Q: What does r2SCAN+rVV10//rev-vdW-DF2 give for SiCl<sub>2</sub>F* dissociation to SiClF* and Cl* on NiSi(010) with mixed Ni/Si termination (indexed with b < a < c) (remark: the same calculation in rev-vdW-DF2 missed its lab check)?
A: The forward barrier E<sub>a</sub>,fwd, referenced to the adsorbed reactant is 0.06 eV.

Task: estimate the optB88-vdW//rev-vdW-DF2 result for the reaction NH<sub>3</sub>* + F* → NH<sub>2</sub>* + HF* on the Ru(0001) surface (remark: not checked against measurements).
Answer: ΔE<sub>rxn</sub> (species adsorbed separately) 0.66 eV

Task: estimate the r2SCAN meta-GGA result for tetragonal (P42/nmc) HfO2 with Ba on 6.25% of the cation sites and compensating vacancies on 3.12% of the O sites (clamped to the polar phase's (001) plane at 0% biaxial strain, in its own lowest orientation, one quasi-random Hf30Ba2O62 cell) (remark: not checked against measurements; the tetragonal cell is distorted, and is tetragonal only on average).
Answer: mean optical dielectric constant 4.63

Q: What does PBEsol on rescaled r2SCAN geometries give for a substrate-free layer, 0.84 nm thick, parallel to the (10-10) plane of MoP (P-6m2, no. 187) (6 atomic layers, unlike faces with the top one P-terminated, with 9.7 Cl atoms/nm² adsorbed in an ordered layer on the top face) (remark: not checked against measurements; the adsorbed atoms are so close that they probably repel and overlap)?
A: The [E(slab + n Cl) − E(slab) − (n/2) E(Cl<sub>2</sub>)]/n without ZPE is -1.22 eV.

Q: What does rev-vdW-DF2//r2SCAN+rVV10 give for restructured a-Ta<sub>2</sub>O<sub>5</sub> with OH groups after adsorption of 6.3 HF molecules per nm² (1.27 nm² cell) (remark: a rebuilt layer, which a real surface needn't reach; one patch of a glass that a learned potential made)?
A: The ΔE<sub>vac</sub> vs. the unmodified surface (referenced to the potential deep in the slab) is 1.07 eV.

Q: What does HSE06 hybrid DFT give for N on O's site in amorphous In-Zn oxide (In:Zn = 1:2) (at an O site originally bonded to Zn at 1.88 Å, Zn at 1.92 Å, Zn at 1.94 Å, Zn at 2.12 Å) (remark: a learned potential made the glass; not checked against measurements, and a related check on crystals missed; the RPA puts such levels lower in energy; one site in one model)?
A: The (+/-) CTL below the CBM is 0.40 eV.

Task: estimate the LAK on r2SCAN geometries result for an O atom (neighbours Zn at 1.83 Å (which has 3 O), Zn at 1.89 Å (5 O), Zn at 1.94 Å (4 O); 3.22 Å from the defect) at an O vacancy (charge +2; the missing O was bonded to 4 Zn; nearest metals Zn at 2.3 Å, Zn at 2.7 Å, Zn at 2.8 Å, Zn at 3.4 Å and Zn at 3.7 Å) in amorphous GaZnO_x (Ga/Zn = 1/5) (remark: such values missed their lab check; a learned potential made the glass).
Answer: ¹⁷O quadrupolar coupling constant C_Q 3.23 MHz and electric-field-gradient (EFG) asymmetry η 0.64

Q: What does transition-state theory on rev-vdW-DF2//r2SCAN+rVV10 give for trichloro(cyclopentadienyl)hafnium adsorbed on a full inhibitor layer of bis(dimethylamino)dimethylsilane (bound by SiMe2(NMe2)2 + H* → SiC4H12N* + C2H7N; 1.7 per nm²), less one molecule per cell, on amorphous HfO2 with 6.7 OH per nm² (1.19 nm² cell) (remark: not checked against measurements; one patch of a glass that a learned potential made; with estimated vibrations)?
A: The k<sub>B</sub> T² d ln k<sub>des</sub>/dT for molecular desorption at 250 °C is 0.90 eV, the log10 of the rate constant for non-dissociative desorption in s⁻¹ at 150 °C is 9.0, the log10 of the rate constant for non-dissociative desorption in s⁻¹ at 250 °C is 11.1 and the log10 of the rate constant for non-dissociative desorption in s⁻¹ at 350 °C is 12.5.